First-principles data

crystal	symmetry	case	theory	result
molybdenum disulphide	-	free-standing 2D crystal, -2% uniaxial strain along the shortest lattice vector	HSE06 hybrid DFT	calculated band gap 2.25 eV
ordered Sn<sub>0.375</sub>Si<sub>0.625</sub>	R3m	biaxially strained by +0.8% in the (0001) plane	DFT-LDA	atomic volume 24.9 Å³/atom